HISS run on C substituting for Si close to the interface between SiO2 and 4H-SiC(11-20), 0.6 Å from interface 2 in a-SiO2, coordinated by 1 C and 3 O (remark: one site in one model; a metastable level in HSE06; the same calculation in HSE06 missed its lab check) finished: transition level above valence band of 4H-SiC (+2/+1) = 0.71 eV, transition level above valence band of 4H-SiC (+1/0) = 0.67 eV